[r2SCAN on HSE06 geometries] zinc oxide, point defect Mn_Zn, charge +1, spin 2, about Cs symmetry, nucleus: Zn with 4 O at 1.95 to 2.00 Å, 3.28 Å from the atom with the most spin: CQ(⁶⁷Zn) = 10.9 MHz, Voronoi spin population of the atom = 0.006 electrons
[HSE] InGaZnO4 (space group P2/m), Se on O's site, Ga and Zn ordered in rows, charge +1, spin 1/2, on the O site with 2 Ga and 2 Zn at a mean 2.03 Å, about Cs symmetry, nucleus: Zn with 4 O at 1.90 to 2.03 Å and 1 Se at 2.51 Å, 2.51 Å from the atom with the most spin (remark: this charge is never the stable one): CQ(⁶⁷Zn) = -10.0 MHz, asymmetry parameter η = 0.12, Voronoi spin population of the atom = 0.045 electrons, spin-up minus spin-down s occupation in the atom's PAW sphere = -0.006 electrons, site-projected net spin of p character (PAW sphere) = -0.005 electrons, d-projected spin magnetization within the atom's PAW sphere = 0.041 electrons